Relaxed structures from a DFT study of these cases:
- methoxo(methyl)bis(methylcyclopentadienyl)hafnium adsorbed on α-cristobalite SiO2(101) with 4.9 NH2 per nm²
- the reaction N-H* + Hf(MeCp)2Me(OMe) → N-Hf(MeCp)2Me* + MeOH (Hf(MeCp)2Me(OMe) = methoxo(methyl)bis(methylcyclopentadienyl)hafnium) on α-cristobalite SiO2(101) with 4.9 NH2 per nm²
- the reaction N-H* + Hf(MeCp)2Me(OMe) → N-Hf(MeCp)2(OMe)* + CH4 (Hf(MeCp)2Me(OMe) = methoxo(methyl)bis(methylcyclopentadienyl)hafnium) on α-cristobalite SiO2(101) with 4.9 NH2 per nm²

They can include metastable forms and reference structures, such as a clean host or a free molecule. Learned potentials proposed many of the starting structures, and made any amorphous part.

A slab (H24N8O56Si32), relaxed in r2SCAN+rVV10 with the first 40 atoms held:
120
Lattice="12.8567 0 0 -2.0524 12.6918 0 0 0 32.5" pbc="T T F"
H 7.08 2.814 6
H 3.353 5.987 6
H -0.375 9.16 6
H 8.755 12.333 6
H 1.73 0.184 6.474
H 10.859 3.357 6.474
H 7.132 6.53 6.474
H 3.405 9.703 6.474
O 5.86 1.102 7.332
O 2.133 4.275 7.332
O 11.262 7.448 7.332
O 7.535 10.621 7.332
Si 6.589 2.542 7.355
Si 2.862 5.715 7.355
Si -0.866 8.888 7.355
Si 8.264 12.061 7.355
Si 2.254 0.294 7.843
O 9.266 0.518 7.774
Si 11.383 3.467 7.843
O 5.539 3.691 7.774
Si 7.656 6.64 7.843
O 1.812 6.864 7.774
Si 3.929 9.813 7.843
O 10.942 10.037 7.774
O 0 2.816 7.898
O 9.129 5.989 7.898
O 5.402 9.162 7.898
O 1.675 12.335 7.898
Si 5.232 0.017 8.345
O 2.383 1.84 8.29
Si 1.505 3.19 8.345
O 11.512 5.013 8.29
Si 10.634 6.363 8.345
O 7.785 8.186 8.29
Si 6.907 9.536 8.345
O 4.058 11.358 8.29
O 7.806 2.577 8.414
O 4.078 5.75 8.414
O 0.351 8.923 8.414
O 9.48 12.096 8.414
Si 9.103 1.719 8.852
O 10.408 2.672 8.866
Si 5.376 4.892 8.852
O 6.681 5.846 8.866
Si 1.649 8.065 8.852
O 2.954 9.018 8.866
Si 10.778 11.238 8.852
O -0.774 12.192 8.866
O 5.266 0.654 9.824
O 1.54 3.827 9.824
O 10.668 7 9.824
O 6.94 10.174 9.824
O 8.899 1.154 10.353
O 5.172 4.328 10.353
O 1.445 7.501 10.353
O 10.574 10.674 10.353
Si 4.663 0.426 11.297
O 0.157 2.181 11.329
Si 0.935 3.599 11.296
O 9.285 5.355 11.331
Si 10.065 6.772 11.297
O 5.56 8.526 11.33
Si 6.338 9.944 11.297
O 1.834 11.698 11.329
O 3.64 1.626 11.638
O -0.086 4.801 11.637
O 9.044 7.975 11.637
O 5.315 11.145 11.639
Si 9.464 1.327 11.859
Si 5.736 4.499 11.86
Si 2.009 7.673 11.86
Si -1.718 10.847 11.859
O 10.938 0.684 11.983
O 7.21 3.856 11.983
O 3.483 7.03 11.983
O -0.244 10.204 11.982
O 9.574 2.88 12.298
O 5.846 6.052 12.3
O 2.118 9.225 12.301
O -1.608 12.4 12.299
O 5.862 0.45 12.38
Si 12.458 1.089 12.387
O 2.133 3.622 12.381
Si 8.73 4.261 12.387
O 11.263 6.795 12.381
Si 5.003 7.434 12.388
O 7.536 9.968 12.381
Si 1.277 10.607 12.387
Si 3.438 2.752 12.793
Si -0.288 5.925 12.793
Si 8.842 9.1 12.793
Si 5.114 12.272 12.794
O 8.472 0.539 12.872
O 4.744 3.711 12.871
O 1.017 6.884 12.872
O 10.147 10.059 12.872
N -0.184 1.748 13.948
N 8.947 4.917 13.95
N 5.219 8.092 13.949
N 1.492 11.266 13.949
H -0.37 2.74 14.072
H 8.754 5.907 14.076
H 5.032 9.084 14.074
H 1.304 12.258 14.072
N 3.185 2.007 14.307
N -0.542 5.179 14.306
N 8.587 8.355 14.306
N 4.861 11.527 14.307
H 2.209 1.908 14.569
H 11.339 5.079 14.568
H 7.613 8.258 14.572
H 3.885 11.427 14.568
H 12.308 1.23 14.735
H 8.587 4.393 14.735
H 4.853 7.573 14.735
H 1.127 10.748 14.735
H 3.75 2.294 15.09
H 0.024 5.463 15.089
H 9.159 8.633 15.088
H 5.423 11.818 15.091

A slab (H24N8O56Si32), relaxed in r2SCAN+rVV10 with the first 40 atoms held:
120
Lattice="12.8567 0 0 -2.0524 12.6918 0 0 0 32.5" pbc="T T F"
H 7.08 2.814 6
H 3.353 5.987 6
H -0.375 9.16 6
H 8.755 12.333 6
H 1.73 0.184 6.474
H 10.859 3.357 6.474
H 7.132 6.53 6.474
H 3.405 9.703 6.474
O 5.86 1.102 7.332
O 2.133 4.275 7.332
O 11.262 7.448 7.332
O 7.535 10.621 7.332
Si 6.589 2.542 7.355
Si 2.862 5.715 7.355
Si -0.866 8.888 7.355
Si 8.264 12.061 7.355
Si 2.254 0.294 7.843
O 9.266 0.518 7.774
Si 11.383 3.467 7.843
O 5.539 3.691 7.774
Si 7.656 6.64 7.843
O 1.812 6.864 7.774
Si 3.929 9.813 7.843
O 10.942 10.037 7.774
O 0 2.816 7.898
O 9.129 5.989 7.898
O 5.402 9.162 7.898
O 1.675 12.335 7.898
Si 5.232 0.017 8.345
O 2.383 1.84 8.29
Si 1.505 3.19 8.345
O 11.512 5.013 8.29
Si 10.634 6.363 8.345
O 7.785 8.186 8.29
Si 6.907 9.536 8.345
O 4.058 11.358 8.29
O 7.806 2.577 8.414
O 4.078 5.75 8.414
O 0.351 8.923 8.414
O 9.48 12.096 8.414
Si 9.103 1.719 8.852
O 10.408 2.672 8.866
Si 5.376 4.892 8.852
O 6.681 5.846 8.866
Si 1.649 8.065 8.852
O 2.954 9.018 8.866
Si 10.778 11.238 8.852
O -0.774 12.192 8.866
O 5.267 0.654 9.824
O 1.539 3.826 9.825
O 10.669 7 9.824
O 6.941 10.173 9.824
O 8.899 1.156 10.353
O 5.171 4.328 10.352
O 1.445 7.501 10.353
O 10.573 10.674 10.353
Si 4.662 0.425 11.296
O 0.156 2.179 11.33
Si 0.935 3.597 11.298
O 9.286 5.352 11.327
Si 10.064 6.77 11.296
O 5.559 8.525 11.329
Si 6.337 9.943 11.297
O 1.832 11.698 11.328
O 3.64 1.626 11.636
O -0.087 4.799 11.64
O 9.042 7.972 11.635
O 5.315 11.144 11.64
Si 9.463 1.327 11.86
Si 5.736 4.499 11.859
Si 2.009 7.673 11.859
Si -1.719 10.845 11.86
O 10.936 0.684 11.984
O 7.209 3.856 11.982
O 3.482 7.029 11.984
O -0.245 10.202 11.983
O 9.572 2.88 12.302
O 5.845 6.052 12.3
O 2.118 9.226 12.3
O -1.61 12.398 12.301
O 5.86 0.448 12.38
Si 12.457 1.087 12.388
O 2.132 3.619 12.383
Si 8.729 4.262 12.387
O 11.261 6.794 12.381
Si 5.003 7.433 12.388
O 7.535 9.965 12.382
Si 1.275 10.607 12.387
Si 3.439 2.75 12.793
Si -0.29 5.926 12.794
Si 8.841 9.096 12.792
Si 5.113 12.271 12.794
O 8.47 0.539 12.872
O 4.744 3.71 12.871
O 1.016 6.885 12.871
O 10.146 10.055 12.87
N -0.185 1.746 13.95
N 8.942 4.924 13.947
N 5.219 8.092 13.949
N 1.491 11.267 13.948
H -0.376 2.737 14.074
H 8.756 5.917 14.068
H 5.033 9.084 14.073
H 1.304 12.259 14.071
N 3.188 2.002 14.305
N -0.544 5.186 14.309
N 8.59 8.346 14.304
N 4.858 11.528 14.308
H 2.214 1.907 14.573
H 11.339 5.089 14.576
H 7.615 8.253 14.572
H 3.883 11.427 14.569
H 12.309 1.225 14.735
H 8.577 4.407 14.734
H 4.855 7.573 14.735
H 1.127 10.748 14.734
H 3.76 2.281 15.086
H 0.03 5.461 15.09
H 9.162 8.626 15.084
H 5.421 11.82 15.092

A slab (C13H40HfN8O56Si32), relaxed in r2SCAN+rVV10 with the first 40 atoms held:
150
Lattice="12.8567 0 0 -2.0524 12.6918 0 0 0 32.5" pbc="T T F"
H 7.08 2.814 6
H 3.353 5.987 6
H -0.375 9.16 6
H 8.755 12.333 6
H 1.73 0.184 6.474
H 10.859 3.357 6.474
H 7.132 6.53 6.474
H 3.405 9.703 6.474
O 5.86 1.102 7.332
O 2.133 4.275 7.332
O 11.262 7.448 7.332
O 7.535 10.621 7.332
Si 6.589 2.542 7.355
Si 2.862 5.715 7.355
Si -0.866 8.888 7.355
Si 8.264 12.061 7.355
Si 2.254 0.294 7.843
O 9.266 0.518 7.774
Si 11.383 3.467 7.843
O 5.539 3.691 7.774
Si 7.656 6.64 7.843
O 1.812 6.864 7.774
Si 3.929 9.813 7.843
O 10.942 10.037 7.774
O 0 2.816 7.898
O 9.129 5.989 7.898
O 5.402 9.162 7.898
O 1.675 12.335 7.898
Si 5.232 0.017 8.345
O 2.383 1.84 8.29
Si 1.505 3.19 8.345
O 11.512 5.013 8.29
Si 10.634 6.363 8.345
O 7.785 8.186 8.29
Si 6.907 9.536 8.345
O 4.058 11.358 8.29
O 7.806 2.577 8.414
O 4.078 5.75 8.414
O 0.351 8.923 8.414
O 9.48 12.096 8.414
Si 9.103 1.718 8.85
Si 1.651 8.068 8.842
O 10.408 2.673 8.867
Si 5.376 4.892 8.852
O 6.681 5.845 8.866
O 2.954 9.021 8.865
Si 10.779 11.236 8.852
O -0.775 12.194 8.865
O 5.281 0.645 9.827
O 1.496 3.84 9.83
O 10.662 6.996 9.826
O 6.95 10.177 9.82
O 8.899 1.14 10.345
O 1.456 7.482 10.33
O 10.596 10.649 10.347
O 5.172 4.325 10.351
Si 4.696 0.386 11.303
O 0.22 2.115 11.314
Si 0.953 3.56 11.324
Si 10.112 6.753 11.32
O 5.632 8.484 11.328
Si 6.372 9.923 11.298
O 1.875 11.655 11.322
O 9.364 5.317 11.367
O 3.663 1.573 11.656
O 9.07 7.923 11.703
O 5.323 11.096 11.654
Si 9.493 1.278 11.841
Si 5.772 4.467 11.847
O -0.109 4.677 11.814
Si 2.058 7.634 11.819
Si -1.674 10.789 11.85
O 10.971 0.635 11.923
O 7.251 3.825 11.916
O 3.537 6.997 11.918
O -0.196 10.153 11.965
Si 12.49 1.02 12.347
O 9.608 2.825 12.304
O 5.886 6.012 12.319
O 2.167 9.179 12.289
O -1.567 12.341 12.294
O 5.897 0.415 12.384
O 2.189 3.588 12.365
Si 8.763 4.207 12.377
O 11.342 6.809 12.361
Si 5.045 7.397 12.373
O 7.584 9.98 12.361
Si 1.325 10.56 12.382
Si 3.484 2.715 12.795
O 1.088 6.82 12.814
Si 8.859 9.092 12.82
Si 5.143 12.231 12.804
O 8.517 0.481 12.86
O 4.8 3.661 12.866
Si -0.254 5.914 12.874
O 10.204 10 12.868
N -0.181 1.672 13.921
N 5.214 8.061 13.936
N 1.543 11.207 13.943
H 12.405 2.642 14.03
N 8.923 4.816 13.963
H 8.705 5.794 14.108
H 4.996 9.046 14.065
H 1.343 12.191 14.095
N 3.236 1.985 14.317
H 0.009 8.456 14.35
N 4.896 11.511 14.325
N 8.497 8.532 14.373
H 11.561 4.78 14.511
N -0.5 5.422 14.478
H 2.269 1.804 14.559
H 7.534 8.275 14.554
H 3.932 11.427 14.624
H 12.31 1.134 14.695
H 8.554 4.271 14.729
H 4.887 7.53 14.73
H 1.26 10.651 14.738
H 2.311 7.175 14.902
H 9.153 8.044 14.96
H 3.768 2.292 15.115
H 5.521 11.712 15.088
C 0.415 8.267 15.333
C 1.633 7.597 15.628
H 10.756 3.093 15.683
H 0.87 3.136 15.757
H 10.884 9.559 15.757
H 10.211 7.265 16.247
Hf -0.125 6.054 16.419
C -0.193 8.656 16.548
C 0.59 3.644 16.667
C -1.395 9.529 16.682
C 10.937 2.956 16.753
H 9.968 5.606 16.788
H 11.026 1.88 16.928
C 10.587 6.498 16.927
H -1.081 10.554 16.903
C 1.772 7.563 17.032
C 12.153 3.682 17.233
H 10.048 3.299 17.283
H 2.503 4.607 17.267
C 1.451 4.448 17.449
H 10.804 9.207 17.49
H 2.588 7.119 17.58
C 0.634 8.184 17.599
H 10.41 6.864 17.943
C -0.629 4.507 18.386
C 0.692 4.968 18.531
H 0.436 8.308 18.655
H 11.396 4.744 19.034
H 1.057 5.619 19.311

A slab (C13H40HfN8O56Si32), relaxed in r2SCAN+rVV10 with the first 40 atoms held:
150
Lattice="12.8567 0 0 -2.0524 12.6918 0 0 0 32.5" pbc="T T F"
H 7.08 2.814 6
H 3.353 5.987 6
H -0.375 9.16 6
H 8.755 12.333 6
H 1.73 0.184 6.474
H 10.859 3.357 6.474
H 7.132 6.53 6.474
H 3.405 9.703 6.474
O 5.86 1.102 7.332
O 2.133 4.275 7.332
O 11.262 7.448 7.332
O 7.535 10.621 7.332
Si 6.589 2.542 7.355
Si 2.862 5.715 7.355
Si -0.866 8.888 7.355
Si 8.264 12.061 7.355
Si 2.254 0.294 7.843
O 9.266 0.518 7.774
Si 11.383 3.467 7.843
O 5.539 3.691 7.774
Si 7.656 6.64 7.843
O 1.812 6.864 7.774
Si 3.929 9.813 7.843
O 10.942 10.037 7.774
O 0 2.816 7.898
O 9.129 5.989 7.898
O 5.402 9.162 7.898
O 1.675 12.335 7.898
Si 5.232 0.017 8.345
O 2.383 1.84 8.29
Si 1.505 3.19 8.345
O 11.512 5.013 8.29
Si 10.634 6.363 8.345
O 7.785 8.186 8.29
Si 6.907 9.536 8.345
O 4.058 11.358 8.29
O 7.806 2.577 8.414
O 4.078 5.75 8.414
O 0.351 8.923 8.414
O 9.48 12.096 8.414
Si 5.378 4.896 8.847
Si 1.651 8.069 8.84
Si 10.776 11.235 8.845
Si 9.106 1.718 8.853
O 10.41 2.672 8.865
O 6.681 5.848 8.865
O 2.954 9.023 8.865
O -0.775 12.189 8.866
O 5.258 0.634 9.839
O 1.516 3.82 9.839
O 10.681 6.988 9.832
O 6.939 10.174 9.82
O 5.174 4.334 10.346
O 1.453 7.487 10.327
O 10.551 10.62 10.319
O 8.926 1.137 10.351
Si 4.681 0.361 11.317
O 0.258 2.064 11.299
Si 0.94 3.531 11.321
O 9.337 5.285 11.289
Si 10.091 6.717 11.31
O 5.579 8.517 11.339
Si 6.358 9.935 11.299
O 1.855 11.634 11.331
O 3.652 1.539 11.72
O 9.059 7.903 11.681
O 5.336 11.131 11.656
Si 5.749 4.502 11.846
O -0.128 4.656 11.761
Si 2.025 7.625 11.826
Si -1.696 10.758 11.808
Si 9.494 1.312 11.858
O 3.504 6.988 11.944
O -0.222 10.103 11.88
O 10.962 0.655 12.009
O 7.22 3.86 11.964
O -1.551 12.314 12.216
O 9.623 2.867 12.267
O 5.87 6.048 12.315
O 2.151 9.169 12.311
O 5.871 0.402 12.409
Si 12.504 0.996 12.351
O 2.149 3.585 12.404
Si 8.744 4.225 12.375
O 11.283 6.739 12.407
Si 5.009 7.42 12.383
O 7.576 9.974 12.356
Si 1.272 10.526 12.359
Si 3.46 2.728 12.798
O 4.743 3.715 12.838
O 1.021 6.823 12.791
Si 8.846 9.069 12.798
O 10.192 9.982 12.844
Si 5.146 12.253 12.814
O 8.495 0.53 12.867
Si -0.281 5.854 12.86
N -0.202 1.654 13.926
N 5.175 8.079 13.948
N 1.379 11.162 13.947
N 8.804 4.784 13.979
H 4.972 9.066 14.078
H 0.84 12.005 14.112
H 8.139 5.498 14.242
H 0.763 1.648 14.251
N 3.176 2.008 14.335
N 4.901 11.525 14.334
H -0.566 4.233 14.385
H 9.712 5.004 14.374
N -0.463 5.247 14.44
H -0.334 8.396 14.352
N 8.481 8.504 14.353
H 7.499 8.287 14.496
H 12.071 1.231 14.635
H 3.896 1.352 14.616
H 4.848 7.549 14.742
H 1.188 10.5 14.691
H 3.945 11.458 14.656
H 9.066 7.8 14.774
H 2.06 7.276 14.883
H 3.042 2.658 15.1
H 5.546 11.694 15.088
C 0.083 8.208 15.333
C 1.355 7.634 15.615
H 10.727 2.923 15.698
H 0.849 3.07 15.771
H 10.47 9.357 15.811
H 9.939 6.97 16.173
Hf -0.286 5.944 16.395
C -0.545 8.534 16.559
C 0.553 3.581 16.672
H 9.814 5.308 16.744
C 11.06 9.325 16.727
C 10.934 2.772 16.76
C 10.383 6.236 16.849
H 11.099 1.702 16.916
C 1.498 7.581 17.015
H -1.542 10.356 16.989
C 12.113 3.562 17.234
H 10.036 3.048 17.312
H 2.417 4.65 17.265
C 1.373 4.437 17.444
H 10.43 8.931 17.525
H 2.35 7.192 17.552
C 0.317 8.104 17.597
H 10.201 6.61 17.863
C -0.712 4.407 18.373
C 0.585 4.938 18.512
H 0.116 8.199 18.655
H 11.301 4.613 19.014
H 0.916 5.617 19.283

A slab (H24N8O56Si32), relaxed in r2SCAN+rVV10 with the first 40 atoms held:
120
Lattice="12.8567 0 0 -2.0524 12.6918 0 0 0 32.5" pbc="T T F"
H 7.08 2.814 6
H 3.353 5.987 6
H -0.375 9.16 6
H 8.755 12.333 6
H 1.73 0.184 6.474
H 10.859 3.357 6.474
H 7.132 6.53 6.474
H 3.405 9.703 6.474
O 5.86 1.102 7.332
O 2.133 4.275 7.332
O 11.262 7.448 7.332
O 7.535 10.621 7.332
Si 6.589 2.542 7.355
Si 2.862 5.715 7.355
Si -0.866 8.888 7.355
Si 8.264 12.061 7.355
Si 2.254 0.294 7.843
O 9.266 0.518 7.774
Si 11.383 3.467 7.843
O 5.539 3.691 7.774
Si 7.656 6.64 7.843
O 1.812 6.864 7.774
Si 3.929 9.813 7.843
O 10.942 10.037 7.774
O 0 2.816 7.898
O 9.129 5.989 7.898
O 5.402 9.162 7.898
O 1.675 12.335 7.898
Si 5.232 0.017 8.345
O 2.383 1.84 8.29
Si 1.505 3.19 8.345
O 11.512 5.013 8.29
Si 10.634 6.363 8.345
O 7.785 8.186 8.29
Si 6.907 9.536 8.345
O 4.058 11.358 8.29
O 7.806 2.577 8.414
O 4.078 5.75 8.414
O 0.351 8.923 8.414
O 9.48 12.096 8.414
Si 9.103 1.719 8.853
O 10.409 2.672 8.866
Si 5.375 4.892 8.852
O 6.68 5.846 8.866
Si 1.648 8.065 8.852
O 2.954 9.018 8.865
Si 10.778 11.238 8.852
O -0.774 12.192 8.865
O 5.265 0.654 9.824
O 1.544 3.826 9.823
O 10.669 6.997 9.826
O 6.94 10.174 9.823
O 8.898 1.157 10.354
O 5.169 4.329 10.353
O 1.445 7.5 10.352
O 10.574 10.675 10.353
Si 4.66 0.426 11.297
O 0.152 2.183 11.327
Si 0.934 3.599 11.294
O 9.281 5.353 11.332
Si 10.063 6.769 11.3
O 5.556 8.526 11.328
Si 6.334 9.944 11.295
O 1.83 11.7 11.331
O 3.639 1.628 11.639
O -0.082 4.807 11.624
O 9.046 7.974 11.64
O 5.312 11.145 11.636
Si 9.461 1.329 11.861
Si 5.733 4.5 11.86
Si 2.007 7.672 11.86
Si -1.719 10.848 11.86
O 10.934 0.686 11.984
O 7.206 3.855 11.983
O 3.481 7.029 11.985
O -0.247 10.204 11.987
O 9.569 2.881 12.306
O 5.844 6.053 12.301
O 2.117 9.225 12.301
O -1.61 12.401 12.299
O 5.859 0.449 12.381
Si 12.455 1.09 12.386
O 2.128 3.622 12.382
Si 8.725 4.262 12.391
O 11.256 6.786 12.39
Si 5.001 7.434 12.388
O 7.532 9.968 12.379
Si 1.275 10.606 12.389
Si 3.435 2.754 12.794
Si -0.289 5.92 12.79
Si 8.839 9.102 12.793
Si 5.112 12.271 12.792
O 8.47 0.537 12.872
O 4.74 3.714 12.872
O 1.015 6.883 12.871
O 10.143 10.062 12.872
N -0.186 1.749 13.947
N 5.217 8.094 13.949
N 1.491 11.266 13.95
N 8.931 4.924 13.952
H -0.395 2.737 14.072
H 8.75 5.917 14.07
H 5.027 9.085 14.072
H 1.303 12.258 14.072
N 3.178 2.009 14.306
N -0.539 5.16 14.295
N 8.582 8.363 14.308
N 4.857 11.521 14.304
H 2.202 1.911 14.569
H 11.351 5.091 14.593
H 7.607 8.262 14.57
H 3.881 11.423 14.564
H 12.317 1.221 14.732
H 8.555 4.411 14.736
H 4.854 7.574 14.735
H 1.126 10.748 14.736
H 3.747 2.286 15.09
H 0.083 5.353 15.062
H 9.148 8.646 15.092
H 5.418 11.814 15.088

A slab (C13H40HfN8O57Si32), relaxed in r2SCAN+rVV10 with the first 40 atoms held:
151
Lattice="12.8567 0 0 -2.0524 12.6918 0 0 0 32.5" pbc="T T F"
H 7.08 2.814 6
H 3.353 5.987 6
H -0.375 9.16 6
H 8.755 12.333 6
H 1.73 0.184 6.474
H 10.859 3.357 6.474
H 7.132 6.53 6.474
H 3.405 9.703 6.474
O 5.86 1.102 7.332
O 2.133 4.275 7.332
O 11.262 7.448 7.332
O 7.535 10.621 7.332
Si 6.589 2.542 7.355
Si 2.862 5.715 7.355
Si -0.866 8.888 7.355
Si 8.264 12.061 7.355
Si 2.254 0.294 7.843
O 9.266 0.518 7.774
Si 11.383 3.467 7.843
O 5.539 3.691 7.774
Si 7.656 6.64 7.843
O 1.812 6.864 7.774
Si 3.929 9.813 7.843
O 10.942 10.037 7.774
O 0 2.816 7.898
O 9.129 5.989 7.898
O 5.402 9.162 7.898
O 1.675 12.335 7.898
Si 5.232 0.017 8.345
O 2.383 1.84 8.29
Si 1.505 3.19 8.345
O 11.512 5.013 8.29
Si 10.634 6.363 8.345
O 7.785 8.186 8.29
Si 6.907 9.536 8.345
O 4.058 11.358 8.29
O 7.806 2.577 8.414
O 4.078 5.75 8.414
O 0.351 8.923 8.414
O 9.48 12.096 8.414
Si 9.101 1.72 8.848
Si 1.651 8.069 8.841
O 10.411 2.666 8.867
Si 5.377 4.893 8.851
O 6.681 5.846 8.866
O 2.954 9.022 8.865
Si 10.779 11.238 8.851
O -0.775 12.194 8.866
O 5.276 0.643 9.829
O 1.504 3.807 9.843
O 10.692 6.991 9.829
O 6.947 10.164 9.827
O 8.861 1.159 10.343
O 1.456 7.483 10.326
O 10.587 10.66 10.348
O 5.173 4.327 10.351
Si 4.698 0.382 11.307
O 0.214 2.085 11.345
Si 0.95 3.528 11.333
O 9.408 5.242 11.281
Si 10.109 6.703 11.305
O 5.607 8.478 11.334
Si 6.371 9.905 11.307
O 1.872 11.654 11.329
O 3.669 1.568 11.673
O 9.051 7.866 11.67
O 5.339 11.09 11.67
Si 9.479 1.286 11.83
Si 5.766 4.471 11.848
O -0.1 4.668 11.786
Si 2.038 7.638 11.822
O 10.948 0.617 11.85
O 7.25 3.846 11.929
O 3.511 6.985 11.939
Si -1.687 10.77 11.852
O -0.202 10.148 11.951
Si 12.444 0.985 12.35
O 9.637 2.829 12.304
O 5.868 6.013 12.333
O 2.165 9.182 12.288
O -1.591 12.318 12.337
O 5.901 0.407 12.385
O 2.171 3.563 12.393
Si 8.769 4.205 12.362
O 11.301 6.762 12.401
Si 5.019 7.396 12.384
O 7.583 9.928 12.373
Si 1.313 10.557 12.381
Si 3.482 2.711 12.809
O 1.035 6.852 12.803
Si 8.858 9.022 12.803
O 10.2 9.941 12.844
Si 5.151 12.231 12.811
O 8.517 0.491 12.862
O 4.797 3.657 12.86
Si -0.265 5.881 12.863
N 5.187 8.059 13.948
N 12.481 1.601 13.96
N 8.778 4.818 13.951
N 1.507 11.196 13.95
H 8.038 5.48 14.15
H 5.022 9.055 14.067
H 1.28 12.175 14.096
H 11.723 2.246 14.158
N 3.23 2.012 14.344
H 9.647 5.193 14.319
H -0.528 8.538 14.343
N 4.9 11.514 14.335
H -0.335 4.281 14.432
N -0.479 5.284 14.438
N 8.537 8.43 14.355
H 7.568 8.182 14.519
H 3.933 11.415 14.619
H 12.461 0.878 14.67
H 2.282 2.008 14.692
H 4.8 7.552 14.731
H 1.183 10.636 14.728
H 9.178 7.786 14.803
H 1.792 7.309 14.947
H 3.9 2.163 15.081
H 5.498 11.76 15.107
C -0.155 8.328 15.337
H 9.968 3.397 15.733
C 1.082 7.693 15.661
H 10.205 9.473 15.781
H 0.415 3.09 16.035
O 10.198 6.449 16.294
H 10.717 1.936 16.384
Hf -0.718 6.086 16.359
H 8.173 6.749 16.455
C -0.804 8.676 16.546
C 10.387 2.945 16.638
C 10.792 9.455 16.697
C 0.015 3.687 16.842
C 8.998 6.255 16.981
H 11.031 10.49 16.964
H 8.748 5.191 17.066
C 1.17 7.612 17.059
C 11.513 3.734 17.23
H 9.568 2.849 17.352
H 10.164 9.051 17.493
H 1.827 4.72 17.613
H 1.982 7.177 17.621
C -0.01 8.187 17.607
C 0.762 4.557 17.667
H 9.04 6.682 17.992
C 11.43 4.642 18.317
C -0.136 5.145 18.592
H -0.24 8.292 18.657
H 10.524 4.903 18.844
H 0.121 5.845 19.371

A slab (C13H40HfN8O57Si32), relaxed in r2SCAN+rVV10 with the first 40 atoms held:
151
Lattice="12.8567 0 0 -2.0524 12.6918 0 0 0 32.5" pbc="T T F"
H 7.08 2.814 6
H 3.353 5.987 6
H -0.375 9.16 6
H 8.755 12.333 6
H 1.73 0.184 6.474
H 10.859 3.357 6.474
H 7.132 6.53 6.474
H 3.405 9.703 6.474
O 5.86 1.102 7.332
O 2.133 4.275 7.332
O 11.262 7.448 7.332
O 7.535 10.621 7.332
Si 6.589 2.542 7.355
Si 2.862 5.715 7.355
Si -0.866 8.888 7.355
Si 8.264 12.061 7.355
Si 2.254 0.294 7.843
O 9.266 0.518 7.774
Si 11.383 3.467 7.843
O 5.539 3.691 7.774
Si 7.656 6.64 7.843
O 1.812 6.864 7.774
Si 3.929 9.813 7.843
O 10.942 10.037 7.774
O 0 2.816 7.898
O 9.129 5.989 7.898
O 5.402 9.162 7.898
O 1.675 12.335 7.898
Si 5.232 0.017 8.345
O 2.383 1.84 8.29
Si 1.505 3.19 8.345
O 11.512 5.013 8.29
Si 10.634 6.363 8.345
O 7.785 8.186 8.29
Si 6.907 9.536 8.345
O 4.058 11.358 8.29
O 7.806 2.577 8.414
O 4.078 5.75 8.414
O 0.351 8.923 8.414
O 9.48 12.096 8.414
Si 5.376 4.896 8.845
Si 1.65 8.068 8.843
Si 10.776 11.235 8.845
Si 9.106 1.719 8.856
O 10.411 2.671 8.865
O 6.681 5.846 8.866
O 2.953 9.023 8.865
O -0.775 12.189 8.867
O 5.254 0.635 9.839
O 1.516 3.817 9.839
O 10.689 7.001 9.823
O 6.948 10.161 9.829
O 5.149 4.33 10.338
O 1.457 7.486 10.332
O 10.55 10.621 10.319
O 8.931 1.157 10.364
Si 4.687 0.349 11.319
O 0.28 2.059 11.324
Si 0.952 3.532 11.325
O 9.374 5.259 11.254
Si 10.099 6.707 11.295
O 5.583 8.495 11.336
Si 6.37 9.91 11.308
O 1.867 11.619 11.325
O 3.651 1.515 11.741
O 9.046 7.874 11.667
O 5.352 11.109 11.666
Si 5.753 4.485 11.828
O -0.121 4.653 11.76
Si 2.026 7.617 11.834
Si -1.697 10.746 11.808
Si 9.494 1.319 11.875
O 7.23 3.851 11.886
O -0.219 10.101 11.873
O 10.967 0.67 12.02
O 3.504 6.976 11.952
O -1.563 12.3 12.234
O 9.608 2.866 12.324
Si 8.736 4.233 12.348
O 5.872 6.026 12.311
O 2.15 9.159 12.322
O 5.884 0.386 12.402
Si 12.511 0.993 12.369
O 2.173 3.597 12.393
O 11.293 6.752 12.385
Si 5.013 7.401 12.383
O 7.575 9.927 12.382
Si 1.274 10.519 12.357
Si 3.468 2.722 12.801
O 4.773 3.681 12.834
O 1.022 6.815 12.802
Si 8.858 9.027 12.802
O 10.198 9.95 12.834
Si 5.155 12.237 12.817
O 8.503 0.515 12.875
Si -0.288 5.851 12.856
N -0.196 1.646 13.948
N 8.704 4.878 13.923
N 5.191 8.055 13.95
N 1.375 11.166 13.941
H 8.083 5.673 14.025
H 5.012 9.047 14.075
H 0.848 12.02 14.091
H 0.776 1.687 14.251
N 3.151 2.037 14.347
H -0.408 8.465 14.342
N 4.902 11.514 14.338
H -0.613 4.228 14.364
H 9.588 5.106 14.368
N -0.514 5.24 14.42
N 8.556 8.43 14.357
H 7.59 8.185 14.543
H 12.121 1.174 14.662
H 3.873 1.407 14.68
H 4.824 7.537 14.735
H 1.163 10.515 14.688
H 3.943 11.443 14.651
H 9.201 7.773 14.78
H 1.853 7.136 14.958
H 2.965 2.71 15.08
H 5.536 11.698 15.098
C -0.048 8.242 15.338
H 10.502 2.855 15.407
C 1.157 7.551 15.669
H 10.289 9.379 15.814
H 0.372 3.065 15.95
O 10.218 6.45 16.314
H 8.257 5.846 16.419
Hf -0.716 6.022 16.352
C 10.329 2.985 16.476
C -0.689 8.616 16.542
H 9.394 3.534 16.588
C 10.942 9.451 16.682
C -0.023 3.619 16.787
H -1.632 10.503 16.795
H 10.186 1.992 16.912
C 8.98 6.471 16.958
H 8.584 7.492 17.002
C 11.465 3.695 17.14
C 1.233 7.465 17.067
H 1.794 4.576 17.639
H 2.023 6.998 17.635
C 0.076 8.089 17.607
H 10.37 9.171 17.568
C 0.725 4.433 17.664
H 9.045 6.095 17.986
C 11.384 4.554 18.266
C -0.178 5.011 18.589
H -0.159 8.202 18.657
H 10.474 4.822 18.781
H 0.077 5.68 19.396
